First-principles data

Stillinger-Weber (force field) run on Cd₂Hg₂S₃Te (P3m1, trigonal) finished: volume = 26.9 Å³/atom
EAM (force field) run on Co₃Ni₄Cu (P4mm, tetragonal) (remark: without LO-TO splitting) finished: top optical phonon = 315 cm-1
DFT (PBE) run on Li₂PdO₂ (Immm, orthorhombic), +3% equibiaxial strain in (100), other strain components zero finished: theoretical smallest direct gap = 1.589 eV
revPBE run on ScCu₂InO₄ (P2/m, monoclinic) finished: energy of formation = -1.64 eV/atom
MACE-MPA-0 (machine-learned potential) run on GaNbO₄ (I4̄m2, tetragonal) finished: lowest optical phonon at the zone centre (negative if imaginary) = 110.5 cm⁻¹
DFT (PBE) run on CdSnAsBi (R3m, rhombohedral), in the CdSnSbBi lattice (remark: doubtful) finished: density of states within about 0.2 eV of the Fermi level = 0.091 states/eV per atom
GFN1-xTB (tight binding) run on ZnGa₂O₄ spinel finished: volume = 11.7 Å³/atom
DFT (PBEsol) run on ScRh₃Co₃P₄ (Pm, monoclinic) finished: lattice constant a = 6.649 Å, lattice constant b = 3.549 Å, lattice constant c = 6.659 Å, density = 7.958 g/cm³, mean distance to the nearest neighbour = 2.266 Å, β of the conventional cell = 119.6 °
HSE06@PBE run on SnGeO₄ (Cmmm, orthorhombic), -0.8% uniaxial deformation along [100] finished: theoretical band gap = 2.40 eV
DFT (PBE) run on IrAgCdSn (P2₁, monoclinic), biaxially strained by +1.6% in the (100) plane finished: longest distance from Ag to its first shell of neighbours = 3.444 Å, strain normal to the (100) plane = -1.185 %
DFT (r2SCAN) run on Zr₅Sn₃O (P6₃/mcm, hexagonal), +6.75% shear deformation between [0001] and [11̄00] finished: density of states within about 0.4 eV of the Fermi level = 0.479 states/eV per atom, energy relative to the unstrained cell = 17.23 meV/atom, shear stress = 4.382 GPa
LAK run on CdCu3S4 (P3m1) finished: density of states within about 0.2 eV of the Fermi level = 0.659 states/eV per atom
DFT (PBE) run on CdZnS₂ (R3m, rhombohedral), biaxially strained by -1% in the (0001) plane finished: lattice constant a = 3.964 Å, lattice constant c = 19.96 Å, density = 4.437 g/cm³, mean distance to the nearest neighbour = 2.400 Å, shortest distance from S to its first shell of neighbours = 2.343 Å, longest distance from S to its first shell of neighbours = 2.544 Å
PET-OMat-S (machine-learned potential) run on AuBe5-type ZrNi₅, biaxially strained by -1.6% in the (111) plane finished: energy relative to the unstrained cell = 6.887 meV/atom, mean in-plane stress, positive in tension = -5.680 GPa
DFT (PBE) run on In₃AlP₃Sb (Amm2, orthorhombic) finished: bulk modulus = 56 GPa
DFT-LDA run on K₃TaSb₂O₉ (P3̄m1, trigonal) finished: density = 6.237 g/cm³, mean distance to the nearest neighbour = 2.126 Å, lattice constant a = 5.563 Å, lattice constant c = 6.813 Å, mean distance from the K site to its 12 nearest neighbours = 2.781 Å